Calculated properties

Rb$_{2}$PdF$_{3}$Br (space group Amm2) by OFR2 (remark: doubtful) → electron band mass 1.44 m_e
WGe2 (space group I4/mmm), +1% uniaxial strain along [110] by optB88-vdW → V/N 16.0 Å3/atom
CoSn2 (space group Fm-3m), +1% biaxial strain in the (001) plane, other dimensions held by DFT (r2SCAN) → mean nearest-neighbour distance 2.677 angstrom, shortest Sn–X distance (X in the first shell) 2.677 angstrom, first-shell Sn bond distance (max.) 2.677 angstrom
BiTeF (space group P3m1), -0.8% [11$\bar{2}$0] uniaxial strain by HSE06+D3 → avg. transverse strain ε$_{T}$ 1.468 %